Computed values

When Ba3P2 (barium phosphide) (space group P-3m1, no. 164) is calculated with r2SCAN+rVV10, the energy separation between the two highest valence bands is 0.79 eV.
When Ga2SeS2 (space group I4_1md, no. 109) is calculated with r2SCAN+rVV10, the energy separation between the two highest valence bands is 0.00 eV.
We ran r2SCAN+rVV10 on RbY2AgSe4 (rubidium yttrium silver selenide) (space group Cmcm, no. 63) and found that its energy separation between the two highest valence bands is 0.08 eV.
We ran r2SCAN+rVV10 on CsTlAg2I4 (cesium thallium silver iodide) (space group I222, no. 23) and found that its energy separation between the two highest valence bands is 0.29 eV.
When CsRb2HgH5 (cesium rubidium mercury hydride) (space group I4/mcm, no. 140) is calculated with r²SCAN, the energy separation between the two highest valence bands is 0.75 eV.
We ran r2SCAN+rVV10 on K6H4S (space group Cmcm, no. 63) and found that its energy separation between the two highest valence bands is 0.00 eV.
We ran r²SCAN on Sr5CaO6 (strontium calcium oxide) (space group C2/m, no. 12) and found that its energy separation between the two highest valence bands is 0.00 eV.
When C14H14N12O6Zn (space group P-1) is calculated with r2SCAN+rVV10, the energy separation between the two highest valence bands is 0.13 eV.
When LiTlMgF6 (lithium thallium magnesium fluoride) (space group P4_2nm, no. 102) is calculated with r²SCAN, the energy separation between the two highest valence bands is 0.00 eV.
When KBiSn2F8 (potassium bismuth tin fluoride) (space group P2/m, no. 10) is calculated with r2SCAN+rVV10, the energy separation between the two highest valence bands is 1.06 eV.
When CaAlO(BO3) (space group Ccc2, no. 37) is calculated with r²SCAN, the energy separation between the two highest valence bands is 0.00 eV.
When LiHg2GaS4 (space group I-42m) is calculated with r²SCAN, the energy separation between the two highest valence bands is 0.00 eV.
When Fr2TeS2 (space group Cmc2_1, no. 36) is calculated with r2SCAN+rVV10, the energy separation between the two highest valence bands is 0.10 eV.
We ran r²SCAN on K2B4O5(OH)4 (space group Pbcn, no. 60) and found that its energy separation between the two highest valence bands is 0.00 eV.
We ran r²SCAN on Li2CuBr2Cl (space group Cmc2_1, no. 36) and found that its energy separation between the two highest valence bands is 0.00 eV.
We ran r2SCAN+rVV10 on Cs5OCl2F (space group Cmc2_1, no. 36) and found that its energy separation between the two highest valence bands is 0.00 eV.